HSE06 run on an N vacancy with added H near the interface of SiO2 on GaN(1-100), 0.5 Å into the GaN from interface 1 (remark: one site in one model; one charge is only metastable; the passivant doesn't stay bonded at the defect; this method missed its lab check) finished: thermodynamic charge transition level ε(0/-1) referenced to the GaN valence band maximum = 3.29 eV
r2SCAN on HSE06 geometries run on magnesium monoxide (MgO), complex formed by substitutional boron on the magnesium site and substitutional scandium on the magnesium site (B_Mg–Sc_Mg), charge +1, spin 1/2, about Cs symmetry, nucleus: O with 1 B at 1.54 Å and 5 Mg at 2.10 to 2.38 Å, 1.54 Å from the atom with the most spin finished: ¹⁷O C_Q = -4.23 MHz, N↑ − N↓ in the atom's Voronoi cell = 0.046 electrons
r2SCAN with semicore states run on amorphous gallium zinc oxide with an atomic Ga:Zn ratio of 5:1, Ga atom (bonded to 5 O at 1.85 to 2.01 Å), defect-free, melt-quenched sample 8 (remark: such values missed their lab check; a learned potential made the glass) finished: ⁷¹Ga quadrupolar coupling constant C_Q = 7.5 MHz
LC-ωPBE-D3(BJ)/SMD//B3LYP-D4 run on the aqueous cleavage of the Si-N bond of Si(OSi(OH)3)(OH)2-NHSiH3 (a cluster model of nitride with silica on it) by HF2⁻ with NH4⁺, 3 further explicit waters, etchant at 1 mol/L, its parts already together, associative path (remark: this method missed its lab check; the change with temperature is unreliable; ωB97M-V's Si-N barriers are far below those from measured etch rates) finished: decadic logarithm of the Eyring–Polanyi rate per bond in s⁻¹ at 80 °C with the pre-formed etchant complex at 1 mol dm⁻³ = 4.4
HSE06 on r2SCAN geometries run on amorphous indium zinc oxide with an atomic In:Zn ratio of 1:1, Zn atom (bonded to 4 O; 4.00 Å from the defect) at an O vacancy (charge +2; the missing O was bonded to 2 In and 2 Zn; nearest metals In at 2.4 Å, In at 2.7 Å, Zn at 2.7 Å, Zn at 2.7 Å and Zn at 2.7 Å) (remark: such values missed their lab check; a learned potential made the glass) finished: ⁶⁷Zn C_Q = 20.3 MHz
ωB97M-V//r2SCAN+rVV10 run on acetylacetone (enol) adsorbed on AlN(10-10), with one F on each top Al and one H on each top N, coverage 1.08 per nm², intact (remark: not checked against measurements) finished: binding energy to the surface (negative if bound) = -0.82 eV
ωB97X-D3(BJ) run on gaseous PtMe3(NH2)⁻, doublet, anion of: amidotrimethylplatinum finished: length of the shortest bond between central Pt and ligand C = 2.061 angstrom, longest Pt–C distance from the central atom to a ligand = 2.122 angstrom, Pt–N distance = 1.959 angstrom, smallest C–Pt–C bond angle = 89 degrees, largest angle subtended at Pt by two C atoms = 179 degrees, min ∠C-Pt-N = 91 degrees
r2SCAN run on strontium difluoride (SrF2) (Fm-3m), decohesion between adjacent (111) planes, CaF2-type, interlayer spacing 1.67 Å at the cut, F termination on both faces finished: number of broken bonds per unit area = 34.5 per nm², longitudinal modulus along the plane normal = 118 GPa
r2SCAN on HSE06 geometries run on hafnon (hafnium(IV) silicate), complex formed by substitutional aluminum on the silicon site and interstitial hydrogen (Al_Si–H_i), charge +1, spin 1/2, about C1 symmetry, nucleus: O with 1 Si at 1.64 Å and 2 Hf at 2.17 to 2.31 Å, 2.77 Å from the atom with the most spin (remark: in a test radical the isotropic part was over 25% off the all-electron value) finished: Fermi contact hyperfine coupling a_iso of ¹⁷O = -5.85 MHz, electron–nuclear dipolar coupling constant T for ¹⁷O (A∥ = A_iso + 2T) = -5.88 MHz
HSE06 on r2SCAN geometries run on amorphous Ga2O3, Ga atom (bonded to 4 O; 3.13 Å from the defect) at an O vacancy with one H 2.1 Å away (charge -1; as H on metal; the missing O was bonded to 3 Ga; the metals nearest to the vacant site are Ga at 1.4 Å, Ga at 1.6 Å, Ga at 2.2 Å, Ga at 3.2 Å and Ga at 3.6 Å) (remark: such values missed their lab check; a learned potential made the glass; metals trap two of the electrons) finished: ⁷¹Ga quadrupolar coupling constant C_Q = 31.0 MHz
HSE06 run on monoclinic zirconium oxide (P2_1/c), substitutional ruthenium on the zirconium site (Ru_Zr), charge 0, spin 1, about C1 symmetry, nucleus: O with 1 Ru at 1.89 Å and 2 Zr at 2.11 to 2.21 Å, 1.89 Å from the atom with the most spin finished: net p-electron spin within the atom's projector augmented-wave sphere = 0.119 electrons
LC-ωPBE-D3(BJ)/SMD//B3LYP-D4 with no outer waters run on reaction [Hf(OH)6]²⁻ + C2H5NO2 ⇌ [Hf(C2H3NO2)(OH)4]²⁻ + 2 H2O in aqueous solution, ligand, in any protonation state: acetohydroxamate (remark: not checked against measurements, and ωB97M-V/SMD's mean absolute error on binding constants is 9.3 log units) finished: log10(K_eq) at T = 25 °C = 5.6
RPBE on rescaled rev-vdW-DF2 geometries run on inward diffusion of chlorine at the Al-terminated (110) face of γ-TiAl, indices of the four-atom cell, 1.5 Cl atoms/nm², from its most stable site on the surface to that up to 2.15 Å deep (remark: not checked against measurements; the saddle leads to a state with a displaced host atom) finished: overall ΔE‡ (no ZPE correction) = 4.30 eV
HSE06 ΔSCF run on Hf0.5Zr0.5O2 on Si(001) with an interfacial SiO2 layer, O atom (bonded to 1 Hf at 1.93 Å and 1 Zr at 1.99 Å with an angle of 102°; 2.4 Å from the defect's centre; 0.2 Å into the amorphous SiO2 from the SiO2/Hf0.5Zr0.5O2 interface nearest the channel's lower face) at interstitial H (charge -1; 2.2 Å into the amorphous SiO2 from the SiO2/Hf0.5Zr0.5O2 interface nearest the channel's lower face) in a stack (remark: atoms' shifts narrowly missed their lab check; one small model of the interface) finished: O 1s core-level shift relative to the mean binding energy inside the defect-free amorphous SiO2 on the channel's upper face = -2.75 eV
PBEsol run on iridium (Ir) (Fm-3m), triangle-shaped iridium nanoisland containing 15 atoms on the (111) terrace, unreconstructed, monolayer-high, unfaulted stacking, 6×6 supercell, B-type step edges (triangular microfacets) finished: energy released on atomic relaxation = 2.13 eV, average bond length in the island = 2.623 angstrom, average vertical distance above the clean terrace plane = 2.14 angstrom
r2SCAN+rVV10 run on (CH3)3SiN(CH3)2 adsorbed on clean TaC(100), coverage 0.78 × 10¹⁴ cm⁻², molecular state (remark: this method missed its lab check) finished: binding energy to the surface (negative if bound) = -1.32 eV
r2SCAN+rVV10 run on a single Bi adatom on bare GaAs(110) finished: closest As separation at the energetically most favourable adsorption site = 2.85 angstrom, vertical adatom height in the most favourable adsorption site, referenced to the clean surface's outermost atom = 1.12 angstrom, Bader charge at the lowest-energy site = 0.16 e, adatom spin moment magnitude (Hirshfeld) at the preferred adsorption site = 0.58 μB
PBE0-D3(BJ)//ωB97X-D3(BJ) run on insertion MoOCl3(g) + SiF2(g) → MoO(SiClF2)Cl2(g) (remark: the same calculation in ωB97M-V missed its lab check on activation energies) finished: ΔH≠ at T = 298 K, doublet spin surface, step 2 of 2, relative to separated reactants = -124.6 kJ/mol
HSE06-D3//r2SCAN+rVV10 run on HCOOH adsorbed on Ge(100)-(2×1), with one OH and one H on each dimer, and every OH on the same side of the row, coverage 0.78 per nm², intact (remark: not checked against measurements) finished: binding energy to the surface (negative if bound) = -0.81 eV
harmonic transition-state theory on RPBE//rev-vdW-DF2 run on dissociation of adsorbed CH3CH(CH3)OH into CH3CH(CH3)O* and H* on Ru(0001) carrying 0.6 p-cymene per nm², 1.59 nm² cell, cymene: p-cymene (remark: any barrier to entering the layer is left out; may be too fast, as any rise to the separated fragments isn't counted) finished: log10 of the probability of reaction per impinging gas molecule at 300 °C, provided the layer does not block it = -10.3
HSE06 run on c-BN, Cu on B's site, charge +1, spin 3/2, about Td symmetry, nucleus: B with 4 N at 1.54 to 1.57 Å, 2.61 Å from the atom with the most spin, mean of 12 alike (remark: the sign means little, as η is near 1) finished: ¹¹B nuclear quadrupole coupling eQV_zz/h = -0.27 MHz, asymmetry of the EFG tensor = 0.97
transition-state theory on rev-vdW-DF2//r2SCAN+rVV10 run on SiO2(101) (α-cristobalite, 4.9 single silanols/nm²), reaction O-Si(SiCl3)Cl2* + H2 → O-SiH(SiCl3)Cl* + HCl (co-reactant's ligand exchange; following O-H* + Si2Cl6 → O-Si(SiCl3)Cl2* + HCl; the grafted Si is bonded to one O of the surface; SiCl3 = trichlorosilyl), calculated in a cell of 1.63 square nanometers (remark: r2SCAN+rVV10 missed its lab check on barriers) finished: log10 of the reaction rate per free site (s⁻¹) from the gas phase at 1 Torr and 100 °C = -21.9, log10 of the reaction rate per free site (s⁻¹) from the gas phase at 1 Torr and 200 °C = -16.4, log10 of the reaction rate per free site (s⁻¹) from the gas phase at 1 Torr and 300 °C = -12.9, log10 of the reaction rate per free site (s⁻¹) from the gas phase at 1 Torr and 400 °C = -10.4
HISS + one-dimensional multiphonon theory with HSE06 coupling run on diamond cubic Si (Fd-3m), N on Si's site next to interstitial Ni, net spin 1 μB at charge 0 and 0 μB at charge -1 (remark: from an extrapolated curve; other routes probably dominate; such values missed their lab check badly, and real capture can be far faster) finished: hole capture cross-section σ_p at 300 K via direct multiphonon emission, defect charge q = -1 before capture = 2.5e-20 cm²
RPBE//r2SCAN+rVV10 run on solid FeF3 (R-3c), etch reaction FeF3(s) + Hacac(g) → FeF2(acac)(g) + HF(g) (remark: only r2SCAN+rVV10 has a lab check's verdict) finished: overall energy of reaction per atom etched = 0.55 eV